Simulation summary

- fcc Rh Σ7(321)[1̄11] symmetric tilt GB with Sn solute, GB solute coverage = 1.23 atoms nm⁻²: GGA-PBEsol (remark: the same calculation in r2SCAN missed its lab check) segregation energy from its most stable site in bulk Rh (negative if bound) (most stable site) -0.36 eV